First-principles data

Calculations on the neutral point defect V_Ru in RuB₂ [No. 59] (24-atom cell, Ru-rich) with DFT (r2SCAN) yield a formation energy E_f of 4.29 eV. With PBE+D3(BJ), we obtain for a sheet of InGaSe2 [Cm] (2 layers) (remark: doubtful) an ionisation energy of 5.61 eV. Calculations on a (110) surface slab of InP (about 10 Å thick, with As for the outermost P) with DFT-PBEsol yield an electron affinity χ of 4.07 eV. Calculations on the point defect Ru_Mo (site 1 of 2) in MoN [No. 194] (1 in 16) with DFT (r2SCAN) (remark: doubtful: it includes the strain energy of another functional's geometry) yield an energy of substitution of 2.62 eV. With PW91, we obtain for the neutral point defect Snᵢ in stannite Cu₂CdSnSe₄ [No. 121] (32-atom cell, from the pure elements) (remark: doubtful: it includes the strain energy of another functional's geometry) a formation energy E_f of 2.44 eV. With r2SCAN+rVV10, we obtain for MoReS₄ [No. 8] a near-Fermi-level density of states (DOS, window half-width ≈ 0.2 eV) of 0.424 states/eV per atom. Calculations on VReSi₄ [No. 12] with DFT (r2SCAN) (remark: doubtful: it includes the strain energy of another functional's geometry) yield an E_f of -0.41 eV per atom. With PET-MAD-S 1.6 (machine-learned potential), we obtain for a sheet of BiSb3Se4Te2 an E_f of -0.22 eV per atom. Calculations on a (11-20) slab of yuanjiangite (AuSn) (8.6 Å film) with DFT-PBE yield a work function of 4.38 eV. With DFT (LDA), we obtain for the neutral point defect Mg_Zn (site 1 of 3) in Mg₂CdZn₃S₆ [No. 156] (36-atom cell, from the pure elements) a formation energy E_f of -1.31 eV. With DFT (r2SCAN), we obtain for the (100) surface of SiGeN2O [P21] (14.3 Å film) a computed smallest direct gap of 3.732 eV. With DFT-PBEsol, we obtain for a (110) slab of MgO (8.9 Å film) an electron affinity χ of 2.61 eV. As measured, MgO (Fm-3m) has an electron affinity of 1 eV. Calculations on Cu₆In₃Sc₂GaO₁₂ [No. 162] with DFT-PBEsol yield an E_f of -1.62 eV per atom. With DFT (LDA), we obtain for Zn substituting for Li in LiAlPI [R3m] (25% Zn) a near-Fermi-level density of states (DOS, window half-width ≈ 0.4 eV) of 0.247 states/eV per atom. With PET-MAD-S 1.6 (machine-learned potential), we obtain for a (10-10) slab of wurtzite HgS (7.4 Å film) a surface energy per unit area of 0.19 J/m². Calculations on a 2D sheet of 1T-HfSe₂ [No. 164] (3 layers) with WC yield an electron affinity χ of 5.14 eV. Calculations on a (100) slab of MgSc₂Ga₂ [No. 127] (14.5 Å film) with MACE-MPA-0 (machine-learned potential) yield a surface energy per unit area of 1.44 J/m². With MACE-MPA-0 (machine-learned potential), we obtain for WMoS₄ [No. 8] (remark: doubtful: it includes the strain energy of another functional's geometry) an E_f of -0.82 eV per atom. With PBE+D3(BJ), we obtain for a sheet of In2Te3 [R-3m] (1 layer) a cleaving energy of 0.56 J/m². Calculations on a 2D sheet of 1T-TiSe₂ [No. 164] (2 layers) with rev-vdW-DF2 yield a cleaving energy of 0.39 J/m². Calculations on a (10-10) slab of MgSiN₂ [No. 166] (6.5 Å film) with DFT-PBEsol yield a work function of 4.69 eV. Calculations on a (100) slab of Ga₅AsSb₄ [No. 82] (19.0 Å film) with DFT-PBEsol yield a mean nearest-neighbor separation of 2.581 Å, a vertical distance between the film's topmost and bottommost nuclei of 18.07 Å and a minimum nearest-neighbour distance of 2.463 Å. With DFT-PBEsol, we obtain for Ce substituting for Si (site 1 of 4) in GeSi2N4 [Pm] (1 in 8) (remark: doubtful) an energy of substitution of 3.11 eV. Calculations on the (001) surface of gamma-SnF2 [P41212] (6.2 Å film) with hybrid DFT (HSE06) (remark: doubtful: the step to a band edge, which was taken from another method's bands, may not hold here) yield an electron affinity χ of 2.52 eV.